DFT results

| crystal | system | method | remark | result |
|---|---|---|---|---|
| Si (elemental silicon) | substitutional Zn impurity next to interstitial Fe (Zn_Si–Fe_i), charge -1, spin 3/2, about C3v symmetry, nucleus: Si with 4 Si at 2.35 to 2.36 Å, 4.61 Å from the atom with the most spin, mean of 3 alike | HSE06 | the isotropic part lacks core polarization | ²⁹Si isotropic hyperfine coupling constant -2.80 MHz; silicon-29 dipolar hyperfine coupling constant (A∥ − A_iso)/2 -0.37 MHz |
| low-density amorphous InGaZnO4 (mass density 4.75 g/cm³) containing an H_i defect | structure 1, 168 atoms per cell | HSE06 (relaxed in HSE06) + transition-state theory with r²SCAN prefactors | a learned potential made the glass; the activation energy is too high, to judge by measurements | log10(D [cm²/s]) (q = +1, T = 100 °C) -16.0; log10(D [cm²/s]) (q = +1, T = 200 °C) -13.1; log10(D [cm²/s]) (q = +1, T = 300 °C) -11.1; log10(D [cm²/s]) (q = +1, T = 400 °C) -9.8 |
| amorphous GaZnO_x (Ga/Zn = 1/5) | O atom (bonded to 4 Zn at 1.82 to 2.18 Å), defect-free, melt-quenched sample 2 | HSE06 on r²SCAN geometries | such values missed their lab check; a learned potential made the glass | NQCC C_Q for ¹⁷O 3.66 MHz |
| amorphous Si3N4 with 4.3 NH2 and 4.3 NH per nm² | etch step (*N)SiF3 + HF(g) + HF(g) → *NH + HF(g) + SiF4(g) (HF breaking the last Si-N back bond, with a second HF as the proton's relay; once the site has reacted with 2 HF), at a site where one Si atom starts bonded to F at 1.58, F at 1.58, F at 1.58, N at 1.67 Å, 1.16 nm² cell | r²SCAN+rVV10 | its edge-sharing tetrahedra may be unusually reactive; one patch of a glass that a learned potential made; one site of one small amorphous model; the surface is metastable, as it has a lower form | equilibrium length of the newly formed N-H bond in the optimized product structure 1.01 angstrom |